First-principles data

Within r2SCAN+rVV10, the reaction Si-O + H2O → Si-OH + H-O of one molecule with one Si-O bond in Si4O5N2 (amorphous) (local geometry of one 1.67 Å bond selected for low product-state energy: target Si linked to 3 O and 1 N, outgoing O to 2 Si with a bridging angle of 91°) (remark: a learned potential made the glass; the highest of 3 saddles; rough, as the saddle's unstable mode wasn't resolved) is found to have a zero-point energy correction to the transition-state energy relative to the free gas and the empty glass of 0.11 eV.

Within r2SCAN-D4//ωB97X-D3(BJ), the gas-phase encounter complex of Al(CH3)3 and SiH(NH2)3 leading to AlH(CH3)2 and Si(CH3)(NH2)3 (singlet; second reactant: a molecular model of a hydride on nitride; surface modeled: silicon nitride) (remark: not checked against measurements) is found to have a relative enthalpy at 298 K (vs. separated reactants) of -98.5 kJ/mol.

Within r2SCAN+rVV10, a Cl atom (bonded to Al; one of 3 alike) of intact adsorbed AlCl3 on CH3-terminated α-cristobalite SiO2(101) (4.9 Si-CH3/nm²) (surface coverage 0.61 nm⁻²) is found to have an interatomic distance between bonded Cl and Al atoms of 2.11 Å and a height relative to the topmost heavy atom of the surface before adsorption of 1.1 Å.

the reaction COH* → OH* + C* on Mo(110) was studied in harmonic transition-state theory on rev-vdW-DF2 (remark: this method missed its lab check on barriers), where its 200 °C forward rate constant, log10(k/s⁻¹) equals 5.4, its 300 °C forward rate constant, log10(k/s⁻¹) equals 6.6, its 400 °C forward rate constant, log10(k/s⁻¹) equals 7.5 and its log10 of the reverse rate coefficient in s⁻¹ per surface site at 300 °C, for unit coverages of the reacting species equals -5.7.

Within r2SCAN + transition-state theory with r2SCAN vibrations, Al2Lu (space group Fd-3m) (Al excess of 0.2 at.%) (remark: this method missed its lab check on diffusion in compounds; a lower path may exist) is found to have an activation energy for net-transport (not tracer) diffusion of Lu at 300 °C of 1.69 eV, a log10 of the mass-transport (non-tracer) diffusion coefficient of Lu in cm²/s at 100 °C of -27.4, a log10 of the mass-transport (non-tracer) diffusion coefficient of Lu in cm²/s at 300 °C of -19.4, a log10 of the mass-transport (non-tracer) diffusion coefficient of Lu in cm²/s at 400 °C of -17.2, a pre-exponential term D0 of Lu diffusion (net transport, not tracer) of 3e-05 cm²/s and an activation volume ΔV* of the net-transport diffusion coefficient of Lu (not the tracer coefficient) of 1.21 atomic volumes.

the ligand redistribution SiH2I2(g) + AlCl3(g) → SiHClI2(g) + AlHCl2(g) was studied in ωB97X-D3(BJ), where its distance between the newly bonded Si and Cl atoms in the first product equals 2.03 Å, its Si-Cl Mayer BO (bond formed, product 1) equals 1.21, its Hirshfeld atomic charge of silicon in product 1 equals 0.25 e, its Al-H bond length in the second product (bond formed by the reaction) equals 1.56 Å, its MBO of the newly formed Al–H bond in product 2 equals 0.96 and its Hirshfeld charge of the aluminum atom in the second product equals 0.54 e.

a pair of neutral Kr and Os atoms in vacuum (lowest state found, E_int/Vnn, with Vnn the nuclear repulsion energy) was studied in scalar-relativistic r2SCAN (remark: not checked against measurements; lacks spin-orbit coupling, which matters here), where its Coulomb screening function at an internuclear distance of 1.8 Å equals 0.000332, its Coulomb screening function at an internuclear distance of 2 Å equals 0.000170, its Coulomb screening function at an internuclear distance of 2.2 Å equals 8.61e-05, its Coulomb screening function at an internuclear distance of 2.4 Å equals 4.04e-05, its Coulomb screening function at an internuclear distance of 2.6 Å equals 1.78e-05 and its Coulomb screening function at an internuclear distance of 2.8 Å equals 6.64e-06.

a threefold-coordinated Ge atom with one dangling bond and three Ge neighbours, near the interface between GeO2 and Ge(001) (0.9 Å into the Ge from interface 1, total charge 0, reaction: Ge-H + H2O → Ge-OH + H2) was studied in HSE06 + transition-state theory with a kT/h prefactor (remark: one path at one site in one model; not checked against measurements), where its log10 of the ZPE-corrected forward rate constant in s⁻¹ at 125 °C equals -7.6 and its log10 of the ZPE-corrected forward rate constant in s⁻¹ at 400 °C equals 1.0.

Within DFT-LDA, an SnS-type monolayer of GeS (at +4% biaxial strain, in a form with the cell's two metals shifted opposite ways, on the polar form's lattice) (remark: not checked against measurements) is found to have a total energy with respect to the polar structure of 123.45 meV per 4-atom cell.

Within ωB97X-D3(BJ), gaseous F3NO⁻ (doublet, anion of: trifluoramine oxide) is found to have a minimum F atomic spin population (Hirshfeld) of 0.32 and a highest F Hirshfeld spin population of 0.33.

the polar dissociation of an isolated HCN molecule to CH⁻ and N⁺ by electron impact (parent molecule: hydrogen cyanide) was studied in r2SCAN-D4//ωB97X-D3(BJ) (remark: not checked against measurements), where its minimum energy thermochemically required for the reaction at 0 K equals 22.81 eV.

a pair of neutral Cr and Se atoms in vacuum (lowest electronic state identified) was studied in scalar-relativistic r2SCAN, where its ΔE from the lowest to the next-lowest electronic configuration found at R = 1.1 Å equals 0.32 eV, its ΔE from the lowest to the next-lowest electronic configuration found at R = 1.2 Å equals 0.48 eV, its ΔE from the lowest to the next-lowest electronic configuration found at R = 1.3 Å equals 0.10 eV, its ΔE from the lowest to the next-lowest electronic configuration found at R = 1.4 Å equals 0.01 eV, its ΔE from the lowest to the next-lowest electronic configuration found at R = 1.5 Å equals 0.18 eV and its ΔE from the lowest to the next-lowest electronic configuration found at R = 1.6 Å equals 0.41 eV.